Computed values

Compound; Functional; Remark; Result
hexagonal Ru(10-10)/tetragonal MgF2(110), lattice match 2; r²SCAN+rVV10; this method failed a lab check: work of separation; work of separation 0.788 J/m²
AlB2-type ThNi2(10-11)/orthorhombic AlGaN2(100) [wurtzite (11-20)], lattice match 4; r²SCAN+rVV10; this method failed a lab check: work of separation; work of separation 2.59 J/m²
tetragonal La2O2Te(101)/SnSe(100) (Pnma); r²SCAN+rVV10; -; "work of separation 0.621 J/m²; shortest distance across 2.98 Å; interface dipole -1.43 eV"
zircon-type TbAsO4(110)/4H SiC(10-10); r²SCAN+rVV10; -; "work of separation 2.36 J/m²; shortest distance across 1.57 Å; interface dipole 0.999 eV"
tetragonal AgAlS2(101)/rhombohedral InGaZnO4(11-20); r²SCAN+rVV10; -; "work of separation 1.20 J/m²; shortest distance across 1.69 Å; interface dipole 1.29 eV"
Cmcm Nb2B3(010) on I4/mmm Ba2SnO4(001); r²SCAN+rVV10; this method failed a lab check: work of separation; work of separation 1.22 J/m²
cubic KBr(100)/rhombohedral Y6WO12(01-12), lattice match 2; r²SCAN+rVV10; -; "work of separation 0.891 J/m²; shortest distance across 2.46 Å; interface dipole 1.00 eV"
Fm-3m Au(100) on Cmcm NbB(010), fit 2; r²SCAN+rVV10; -; "work of separation 3.60 J/m²; shortest distance across 2.67 Å; contact potential 1.09 eV"
α-Mg3Sb2(0001)/hexagonal K3Bi(10-10), lattice match 2; r²SCAN+rVV10; -; "work of separation 0.522 J/m²; shortest distance across 2.78 Å; interface dipole 1.20 eV"
cubic Ir(110)/tetragonal Ni3P(110); r²SCAN+rVV10; -; "work of separation 3.87 J/m²; shortest distance across 2.27 Å; contact potential 0.250 eV"
P6/mmm TiB2(0001) on F-43m ZnS(110); r²SCAN+rVV10; this method failed a lab check: work of separation; work of separation 3.08 J/m²
fcc Al(111)/cubic Cs2TeCl6(111); r²SCAN+rVV10; this method failed a lab check: work of separation; work of separation 0.537 J/m²